{"formula": "FeCoIr6", "sg": "P4/mmm, No. 123", "xc": "DFT (r2SCAN)", "principal EFG component Vzz at the Fe site [×10²¹ V/m²]": -0.69, "EFG asymmetry (Fe)": 0.00, "principal EFG component Vzz at the Co site [×10²¹ V/m²]": -1.98, "EFG asymmetry (Co)": 0.00, "magnitude of e²qQ/h at the Co site [MHz]": 20.1, "position of the highest-frequency peak in the cobalt NQR spectrum [MHz]": 4.31}
{"formula": "Ta4MoFe3", "sg": "Pmmm, No. 47", "xc": "DFT (r2SCAN)", "total magnetic moment per atom [Bohr magnetons per atom]": 0.00}
{"formula": "Ca3La2UP6", "sg": "C2/m, No. 12", "xc": "r2SCAN+rVV10 shifted to the HSE06 gap", "long-wavelength index of refraction": 3.36, "electronic part of the relative permittivity (εel)": 11.3, "n at 589 nm": 3.82, "long-wavelength birefringence": 0.162, "optical birefringence at 589 nm": 0.913, "optical absorption edge at 1 μm⁻¹ (direct transitions only) [eV]": 1.34}
{"formula": "MoFe4Cu", "sg": "F-43m, No. 216", "xc": "DFT (r2SCAN)", "D(EF) [per eV per atom]": 0.37}
{"formula": "C30H24CoN8O10", "sg": "P-1, No. 2", "xc": "r2SCAN+rVV10", "formation energy [eV per atom]": -0.26}
{"formula": "LaCu2Zn2", "sg": "I4/mmm, No. 139", "xc": "DFT (r2SCAN)", "remark": "elastically unstable", "single-crystal elastic constant C11 [GPa]": 103, "single-crystal elastic constant C12 [GPa]": 65.6, "single-crystal elastic constant C13 [GPa]": 78.5, "single-crystal elastic constant C33 [GPa]": 97.8, "single-crystal elastic constant C44 [GPa]": 34.8, "single-crystal elastic constant C66 [GPa]": -0.7}
{"formula": "C4H12Cl4N2Pt", "sg": "Cmce", "xc": "r2SCAN+rVV10", "effective electron mass in the a direction [m_e]": 0.51, "electron effective mass along [001] [m_e]": 0.71}
{"formula": "YMg14Fe", "sg": "Amm2, No. 38", "xc": "DFT (r2SCAN)", "Y 4d orbital occupancy per atom": 3.0, "yttrium 4d band centre (filled states only, Fermi level at zero) [eV]": -1.30, "Fe 3d orbital occupancy per atom": 6.7, "iron 3d band centre (filled states only, Fermi level at zero) [eV]": -2.55}
{"formula": "Zr4RhIr", "sg": "I422, No. 97", "xc": "DFT (r2SCAN)", "absorptive part of the interband relative permittivity at 3 eV": 14, "absorptive part of the interband relative permittivity at 5 eV": 11}
{"formula": "CoSn3", "sg": "P21/m", "case": "119Sn Mössbauer spectrum", "xc": "DFT (r2SCAN)", "site-averaged isomer shift δIS (CaSnO3 or SnO2 reference) [mm/s]": 2.14}
{"formula": "Y2Co2Ge3", "sg": "Cmcm, No. 63", "xc": "DFT (r2SCAN)", "average Y Bader charge [e]": 1.62, "average Co Bader charge [e]": -0.21, "average Ge Bader charge [e]": -0.94}
{"formula": "ZrCu4Al2", "sg": "P21/m", "xc": "DFT (r2SCAN)", "Zr 4d orbital occupancy per atom": 3.2, "zirconium 4d band centre (filled states only, Fermi level at zero) [eV]": -2.32, "Cu 3d orbital occupancy per atom": 9.7, "copper 3d band centre (filled states only, Fermi level at zero) [eV]": -3.59, "Al 3p orbital occupancy per atom": 2.7, "aluminum 3p band centre (filled states only, Fermi level at zero) [eV]": -3.47}
{"formula": "HfZr3Bi2", "sg": "Cmmm, No. 65", "xc": "DFT (r2SCAN)", "formation energy [eV per atom]": -0.30}
{"formula": "Zr5MoRh4", "sg": "P4/mmm", "xc": "DFT (r2SCAN)", "L*": 76, "a*": 2, "b* coordinate in CIELAB colour space": 4, "CIELAB chroma": 5}
{"formula": "YMg3Ir", "sg": "P21/m, No. 11", "xc": "DFT (r2SCAN)", "absorptive part of the interband relative permittivity at 0.5 eV": 81, "absorptive part of the interband relative permittivity at 0.75 eV": 56, "absorptive part of the interband relative permittivity at 1 eV": 41, "absorptive part of the interband relative permittivity at 1.25 eV": 29, "absorptive part of the interband relative permittivity at 1.5 eV": 22, "absorptive part of the interband relative permittivity at 2 eV": 15}
{"formula": "Ca2ScHfBi4", "sg": "P2/m, No. 10", "xc": "r2SCAN+rVV10", "real dielectric function ε1(633 nm)": 1.8, "optical dielectric constant (imaginary part, 633 nm)": 10}